PBEsol on HSE06 geometries predicts that the Fe–Zn complex (Fe_i–Zn_Si) in elemental silicon (Si) (charge 0, spin 2, about Cs symmetry, nucleus: Si with 4 Si at 2.36 to 2.40 Å and 1 Fe at 2.91 Å, 2.91 Å from the atom with the most spin, mean of 2 alike) (remark: the isotropic part lacks core polarization) has an isotropic HFCC of ²⁹Si of -6.09 MHz and a ²⁹Si anisotropic HFCC A_aniso (A∥ = A_iso + 2A_aniso) of -0.50 MHz.